First-principles data

formula & symmetry & system & theory & remark & result \\
\hline
H-transfer step from adsorbed CH₂CH to the Ru(101̄1) surface, CH₂CH* → C₂H₂* + H* & - & - & rev-vdW-DF2 & this method missed its lab check & transition-state energy relative to the adsorbed reactant 0.08 eV \\
V_O + H near the interface of a-HfO₂ on a-In₃GaZn₂O₈ & - & 2.0 Å into the amorphous HfO2 from interface 1 & hybrid DFT (HSE06) & one site in one model; a lower structure may be missing; the passivant doesn't stay bonded at the defect; its depth differs with its charge; not checked against measurements & binding energy of H relative to a free H atom (positive if bound), Fermi level at the VBM of amorphous In₃GaZn₂O₈ 4.85 eV; binding energy Eb referenced to an isolated H atom, positive for a bound state, for the Fermi level at the middle of the amorphous In₃GaZn₂O₈ band gap 3.71 eV; H binding energy with EF at the conduction band edge of a-In₃GaZn₂O₈ (free-atom reference, positive = bound) 2.58 eV \\
regular O atom near the a-Al₂O₃/a-InGaZnO₄ interface & - & 3.2 Å into the amorphous Al2O3 from interface 1, total charge +1, reaction: O-H → H on another O, sought towards the channel's middle & HSE06 + transition-state theory with a kT/h prefactor & one path at one site in one model; not checked against measurements & log10 of the ZPE-corrected forward rate constant in s⁻¹ at 125 °C 4.5; log10 of the ZPE-corrected forward rate constant in s⁻¹ at 400 °C 8.1 \\
Li adatom on porous free-standing graphene lacking one six-atom ring, with 6 in-plane N atoms taking the place of the rim atoms & - & where it lands, in a periodic sheet of 66 atoms & r2SCAN+rVV10 & - & work function on the side with the atom 3.97 eV \\
Al(111)/w-Al₀.₆₇Sc₀.₃₃N(0001)/Al(111) capacitor in short circuit & - & 12 cation planes thick, ordered alloy with zigzag chains of the rarer cation, fcc Al strained to fit the film, abrupt single-domain model & r2SCAN+rVV10 & the same calculation in HSE06 missed its lab check; an electrode reconstructed & conduction-band offset from the electrode Fermi level (P away from the interface) 0.91 eV; electron Schottky barrier height with polarization pointing toward the interface 1.12 eV; hole Schottky barrier height with polarization pointing away from the interface 2.41 eV; Schottky barrier for holes ΦBp (P toward the contact) 2.20 eV \\
cubic InP & #216 & - & r2SCAN + Boltzmann transport (3- and 4-phonon scattering) & only informally compared with measurements & κph at room temperature for monoisotopic material 64.9 W/mK \\
HfO₂:Ca (Pca2₁, 3.12% cation-site substitution, 1.56% of O sites vacant for charge balance) & - & (001) film at -3% biaxial strain, one quasi-random Hf31CaO63 cell, lowest unconstrained path found for polarization reversal in 32 formula units & r2SCAN+rVV10 & not checked against measurements; the path passes a structure below both polar states & energy barrier for polarization reversal 25.9 meV per formula unit \\
La3Pd5Si & Imma & r2SCAN structure, axes a < c < b & r2SCAN + SOC & - & ballistic conductance per unit area across the (111) plane 0.246 ×10¹⁵ S/m² \\
monoclinic HfO₂ & - & lithium interstitial defect (Liᵢ) & DD-RSH-CAM & this charge state isn't settled & nearest-neighbour Li–O distance, charge state -1 1.85 Å \\
clean Cu(111) surface & - & reaction HfCp(NMe2)3 → C11H22HfN3* + H* (by C-H scission; HfCp(NMe2)3 = (cyclopentadienyl)tris(dimethylamido)hafnium) at a full inhibitor layer of trichloro(propyl)silane (bound by Si(nPr)Cl3 → SiC3H7Cl2* + Cl*; 2.0 per nm²), less one molecule per cell,, 1.48 nm² cell & rev-vdW-DF2//r2SCAN+rVV10 & not checked against measurements; the inhibitors move aside, over an unknown barrier & reaction energy before product desorption, relative to the separated reactants -0.74 eV \\
a Si dangling bond (backed by two Ge and one Si) with As in place of the Si near the interface of HfO2/SiO2 on Si0.75Ge0.25(001) strained to Si & - & 0.6 Å into the Si0.75Ge0.25 from interface 4, the lower (001) face of Si0.75Ge0.25 against SiO2 & HISS & one site in one model; not checked against measurements & passivation reaction energy (negative if exothermic) exchanging atoms with grey As and Si (Fermi level at mid-gap of Si0.75Ge0.25) -1.58 eV \\
amorphous In-Ga-Zn oxide (In:Ga:Zn = 3:1:2) & - & O atom (bonded to 3 In and 1 Zn at 1.98 to 2.24 Å), defect-free, quenched sample 2 & LAK on r2SCAN geometries & such values missed their lab check; a learned potential made the glass & ¹⁷O quadrupole coupling C_Q (eQV_zz/h) 2.22 MHz \\
the reaction BH2OC(CH3)(CHC(CH3)(O))* → acac* + BH2* on Rh(211) & - & acac: acetylacetonate & optB88-vdW//rev-vdW-DF2 & the same calculation in rev-vdW-DF2 missed its lab check & transition-state energy relative to the adsorbed reactant 0.96 eV; TS energy vs. gas-phase reactant -1.47 eV \\
CH₃CHCHN(CH₂)CH₂(a) → CH₂CHCHN(CH₂)CH₂(a) + H(a) on the Si-terminated (111) face of NiSi₂ & - & - & harmonic transition-state theory on r2SCAN+rVV10//rev-vdW-DF2 & the same calculation in rev-vdW-DF2 missed its lab check on barriers & log10 kf(200 °C) in s⁻¹ 0.7; log10 kf(300 °C) in s⁻¹ 2.9; log10 kf(400 °C) in s⁻¹ 4.4; lg(k_rev/s⁻¹) at 300 °C, site-normalised, unit coverages 7.4 \\
Ge + Zr system (two neutral atoms in free space) & - & lowest electronic state found, relative to the separate atoms & scalar-relativistic PBE0 & not checked against measurements & energy relative to the separated atoms at R = 2.2 Å -2.171 eV \\
gas-phase dissociative electron attachment e⁻ + YH(OEt)2 → Y(OEt)2⁻ + H & - & - & ωB97M-V//ωB97X-D3(BJ) & not checked against measurements & thermochemical threshold Eth(0 K) 2.23 eV \\